InAlP$_{2}$ (indium aluminum phosphide) [P-4m2, tetragonal], Ag interstitial by DD-RSH-CAM (remark: a lower state may be missing; less sure for a partly filled d or f shell; a charge may not be stable; this method missed its lab check) -> ε(-/+) − E$_{v}$ 2.28 eV, E$_{c}$ − ε(-/+) 0.10 eV